Calculations on magnesium incorporated on the silicon sublattice in 4H-SiC (4H polytype, charge -1, spin 1/2, on the quasi-cubic site of Si, about Cs symmetry, nucleus: C with 4 Si at 1.87 to 1.90 Å, 6.4 Å from the atom with the most spin, mean of 2 alike) with HSE06 yield an isotropic ¹³C hyperfine coupling constant of 2.08 MHz, a dipolar part of the ¹³C hyperfine interaction, (A∥ − A$_{iso}$)/2 of 2.63 MHz, a spin density integrated over the atom's Voronoi cell of 0.021 electrons and a p contribution to the site's PAW-sphere spin magnetisation of 0.014 electrons.

With PBEsol on HSE06 geometries, we obtain for a defect pair of a native carbon interstitial and a substitutional arsenic impurity in cubic diamond (C) (charge +2, spin 1/2, about Cs symmetry, nucleus: C with 3 C at 1.52 to 1.53 Å and 1 As at 1.81 Å, 4.11 Å from the atom with the most spin) an isotropic ¹³C hyperfine coupling constant of 19.9 MHz, a dipolar part of the ¹³C hyperfine interaction, (A∥ − A$_{iso}$)/2 of 5.02 MHz and a spin density integrated over the atom's Voronoi cell of 0.039 electrons.